Calculated properties

SiGe3N4 (space group Pm, No. 6); r²SCAN+D3(BJ); hole eff. mass (directional harmonic avg.) 0.353 m_0; frequency of the highest optical mode at Γ in the computed cell 944.2 cm^-1; mixing energy relative to SiN and GeN in the Pnnm structure 1.559 meV per atom
PtSn2S3Se3 (space group P3m1, No. 156); r²SCAN+rVV10; hole eff. mass (directional harmonic avg.) 1.217 m_0
Au3N (gold(I) nitride) (space group Pm-3m, No. 221); r2SCAN meta-GGA; hole eff. mass (directional harmonic avg.) 0.199 m_0
AsPTe3 (space group P2/m, No. 10); HLE16 (remark: doubtful: the gap is so narrow that the bands may be inverted); hole eff. mass (directional harmonic avg.) 0.271 m_0
AcCuF6 (space group C2/m); r²SCAN+rVV10 (remark: doubtful); hole eff. mass (directional harmonic avg.) 2.606 m_0
Rb2Mg2H4ClF (space group I4/mmm, No. 139); GGA-PBEsol; hole eff. mass (directional harmonic avg.) 0.605 m_0; G_VRH 27.57 GPa; aggregate Young's modulus Y (VRH) 67.36 GPa; frequency of the highest optical mode at Γ in the computed cell 1074 cm^-1; ν_VRH 0.222; polycrystalline longitudinal elastic wave velocity vl 5.134 km s⁻¹
CaMn3O6 (space group R3, No. 146); r2SCAN meta-GGA; hole eff. mass (directional harmonic avg.) 2.494 m_0; highest spin magnetic moment among all atomic sites 4.087 μ_B
Au2HgSiSSe3 (space group Cm, No. 8); TPSS; hole eff. mass (directional harmonic avg.) 0.487 m_0
Ag2Zn2TeO6 (space group C2/m); OFR2; hole eff. mass (directional harmonic avg.) 1.609 m_0
GaAlSeS (space group P3m1); r²SCAN+D3(BJ); hole eff. mass (directional harmonic avg.) 0.504 m_0
Sn3S4Se2 (space group P3m1, No. 156); PBEsol+SOC; hole eff. mass (directional harmonic avg.) 0.495 m_0
MgCd2Zn5Te8 (space group P3m1, No. 156); GGA-PBEsol (remark: doubtful: two programs disagree under PBEsol); hole eff. mass (directional harmonic avg.) 0.259 m_0